Within rev-vdW-DF2, Al in place of one Ni atom 2.1 Å below the Al/Ni-terminated NiAl(110) surface (remark: this method missed its lab check on pure metals) is found to have a substitution energy (Al taken from solid Al, Ni returned to ferromagnetic solid Ni) of 1.28 eV and a segregation energy (from the like site 4.2 Å deep, negative if this site is favored) of -0.45 eV.

Within BEEF-vdW on rescaled rev-vdW-DF2 geometries, C substituting for one W atom at a depth of 1.2 Å in Si-terminated tetragonal WSi2(112) (off-site relaxation of C) (remark: the same calculation in rev-vdW-DF2 missed its lab check on pure metals; a host atom moved far off its site; metastable, as a structure with a displaced host atom lies lower) is found to have a substitution energy (C taken from gaseous CH4 minus 2 H2, W returned to solid W) of 4.71 eV.

Mo-doped stepped Ru(10-15) (one dopant atom on the Ru site 0.8 Å below the surface) was studied in rev-vdW-DF2 (remark: this method missed its lab check on pure metals), where its substitution energy (Mo taken from solid Mo, Ru returned to solid Ru) equals -0.39 eV and its segregation energy (from the like site 3.9 Å deep, negative if this site is favored) equals -0.03 eV.

Within r²SCAN+rVV10 on rescaled rev-vdW-DF2 geometries, Co-doped Ir(111) (one substitutional Co in the topmost layer) (remark: the same calculation in rev-vdW-DF2 missed its lab check on pure metals) is found to have a substitution energy (Co taken from ferromagnetic solid Co, Ir returned to solid Ir) of 0.09 eV and a segregation energy (from the like site 4.4 Å deep, negative if this site is favored) of -0.12 eV.